At the PET-MAD-S 1.6 (machine-learned potential) level, SnSi3 (P3m1, no. 156) (+1.2% [1-100] uniaxial strain) shows a volume of 23.7 A^3/atom.
At the PBEsol level, GeSi2O6 (C222, no. 21) (-1.5% biaxial strain parallel to (001)) shows a strain-induced change in total energy of 2.598 meV/atom and a mean in-plane stress σ_∥ (positive = tensile) of -1.716 GPa.